| crystal | system | method | remark | relative energy of the transition state (zero: separated neutral site and H2O gas molecule) [eV] |
|---|---|---|---|---|
| V_O near the orthorhombic HfO2(100)/amorphous SiO2 interface | 5.0 Å into the amorphous SiO2 from interface 1, total charge 0, reaction: Si-Si + H2O → Si-OH + H-Si | HISS | one path at one site in one model; may include a change elsewhere in the stack; not checked against measurements | 1.32 |